Simulation summary

[PBEsol] orthorhombic ZnGeN2 in Pna21, +2% uniaxial strain along [100]: lowest optical phonon frequency at Γ (imaginary shown as negative) = 125.5 cm^-1, average electronic part of the relative permittivity = 6.125, polarization-averaged long-wavelength refractive index = 2.475; vs expt.: ZnGeN2 (Pna21): refractive index = 2.46 (film, at 632.8 nm, along c, ellipsometry)
[r2SCAN] HgCd4Se2Te3 in Imm2: lowest optical phonon frequency at Γ (imaginary shown as negative) = 19.80 cm^-1
[PBEsol] MgCd4Hg3Se8 in P3m1: lowest optical phonon frequency at Γ (imaginary shown as negative) = 14.14 cm^-1, average lattice thermal conductivity at 300 K = 1.590 W m-1 K-1, κph(300 K) perpendicular to the c axis = 1.797 W m-1 K-1, c-axis phonon thermal conductivity κph at T = 300 K = 1.177 W m-1 K-1, κl,avg (300 K, no isotope scattering) = 1.607 W m-1 K-1
[optB88-vdW] Ag2Pt3Zn in P4/mmm: lowest optical phonon frequency at Γ (imaginary shown as negative) = 45.57 cm^-1
[PET-MAD-S 1.6 (machine-learned potential)] GaAl4AsSb4 in R3m: lowest optical phonon frequency at Γ (imaginary shown as negative) = 37.50 cm^-1
[PET-MAD-S 1.6+D3(BJ) (machine-learned potential)] Ga2SrH6 in R3m: lowest optical phonon frequency at Γ (imaginary shown as negative) = -491.5 cm^-1
[r2SCAN] Ga2Ag2S3Te in C2, under biaxial strain of +3% in the (001) plane, other dimensions fixed: lowest optical phonon frequency at Γ (imaginary shown as negative) = 32.08 cm^-1
[LDA] GaKO2 in P63/mmc, constrained to the KScO2 lattice: lowest optical phonon frequency at Γ (imaginary shown as negative) = 57.44 cm^-1, average electronic part of the relative permittivity = 3.933, polarization-averaged long-wavelength refractive index = 1.983, optical birefringence (extraordinary minus ordinary) = -0.166